At the r2SCAN+rVV10 level, a surface Rh atom (bonded to 9 Rh, and to C of the adsorbate; 0.1 Å above the adsorbate-free surface's top heavy atom; one of 3 alike) beside reacted Co(CO)3(NO) (split into C2CoNO3 (on Rh) and CO (on Rh)) on adsorbate-free Rh (111) facet (coverage 1.01 per nm²) (remark: other products may be lower) shows a shortest bond length Rh-Rh of 2.64 Å, a longest bond length Rh-Rh of 2.74 Å and a bond length Rh-C (to the adsorbate) of 2.06 Å.